First-principles data

silver(I) nitrite (AgNO₂) (space group Imm2, orthorhombic), isolated sheet, 1 layer
functional: LAK
ionization potential: 6.64 eV

CN₆Ti₇ (space group R3̄m, rhombohedral)
functional: DFT-r2SCAN
energy of formation: -1.83 eV per atom